{"formula": "monoclinic HfO2", "case": "beryllium atom occupying a hafnium lattice site (BeHf), total magnetic moment 1 μB for q = -1 and 0 μB for q = -2", "xc": "HISS", "remark": "it has rearranged away from the named sites; one charge is never the lowest (negative U); the host also self-traps holes; such barriers missed their lab check, and real ones can be far lower", "Marcus-theory energy barrier to hole capture, initial charge -2 [eV]": 0.00}